orthorhombic CGe2Si2Sn [Imm2, orthorhombic], (010) slab, t_film = 5.8 Å by PET-OMAD-S (machine-learned potential) → surface energy 1.08 J/m2
Mg3SSe2 [P3m1], (11-20) surface, 8.3 Å film by r2SCAN → surface energy 0.56 J/m2
trigonal Al2GaLi3O6 [P31m, trigonal], (10-10) slab, t_film = 9.3 Å by PBE → surface energy 0.98 J/m2
cubic lanthanum(III) hydride, (110) slab, t_film = 11.7 Å by PBEsol → surface energy 0.86 J/m2
orthorhombic CN2Nb3 [Amm2, orthorhombic], (010) slab, t_film = 4.6 Å by PBEsol → surface energy 3.44 J/m2
trigonal Pb2Se3Sn [P-3m1, trigonal], (11-20) slab, t_film = 4.3 Å by r2SCAN+rVV10 → surface energy 0.31 J/m2
trigonal AlN3ScY [P3m1, trigonal], (11-20) slab, t_film = 9.5 Å by MACE-MPA-0 (machine-learned potential) → surface energy 1.68 J/m2
orthorhombic GeNiPd [Pmn21, orthorhombic], (100) slab, t_film = 5.9 Å by r2SCAN (remark: doubtful: it includes the strain energy of another functional's geometry) → surface energy 1.44 J/m2
orthorhombic Ge4TiV [F222, orthorhombic], (110) slab, t_film = 8.6 Å by SevenNet-0 (machine-learned potential) → surface energy 1.00 J/m2
trigonal tantalum heminitride [P-3m1, trigonal], (10-10) slab, t_film = 5.4 Å by PET-OMat-S (machine-learned potential) → surface energy 2.67 J/m2
L12 Fe3Ga, (111) slab, t_film = 6.3 Å by LDA → surface energy 2.27 J/m2
orthorhombic disilicon carbide [C2221, orthorhombic], (010) slab, t_film = 11.0 Å by BLYP (remark: doubtful: it includes the strain energy of another functional's geometry) → surface energy 0.80 J/m2